{"formula": "AlN (aluminium nitride)", "sg": "P6_3mc", "case": "(10-10) cleavage through a layer of substitutional Ca on Al sites, wurtzite structure, 1.62 Ca per nm² or 1 per 4 primitive cells of the plane, neutral cell, cut between atomic planes 1.79 Å apart, with Al and N outermost on both sides, with Ca on the relaxed surface after cleaving", "xc": "r2SCAN meta-GGA", "Ca Bader charge [e]": 1.52, "shortest Ca-N interatomic distance [Å]": 2.26, "z(Ca) − z(topmost host atom) [Å]": 0.63, "local magnetic moment on Ca [μ_B]": 0.00}
{"formula": "TiC (titanium monocarbide)", "sg": "Fm-3m", "case": "vacancy-mediated Ca diffusion, on Ti's site, paired with a vacancy of Ti", "xc": "r2SCAN meta-GGA", "Bader charge of Ca in the lowest-energy configuration [e]": 1.29, "m_Ca, lowest-energy state [μ_B]": 0, "ΔV_rel (ground state) [Å³]": 5.9, "minimum Ca-C distance in the ground state [Å]": 2.33, "minimum Ca-Ti distance in the ground state [Å]": 3.01}